r2SCAN+rVV10 gives a surface O atom (bonded to 3 Ti; 2.5 Å below the surface's top heavy atom; one of 6 alike) of bare rutile TiO2(110) a shortest O-Ti bond distance of 1.84 Å and a largest bonded O–Ti distance of 2.10 Å.

r2SCAN+rVV10 predicts that a surface O atom (bonded to 3 Ti; accepting an H bond from N; 0.1 Å below the adsorbate-free surface's top heavy atom) beside reacted SiMe2(NMe2)2 (turned into C6H19N2Si (with H from the slab, with no bond to the surface)) on TiN(111) with a mixed O/OH termination (O:OH = 2:1) filling all sites of the next N layer (coverage 1.08 per nm²) (remark: an idealized termination; other products may be lower) has a shortest O-Ti bond distance of 2.03 Å, a largest bonded O–Ti distance of 2.04 Å and a H···A contact length of the accepted hydrogen bond (D = N) of 1.50 Å.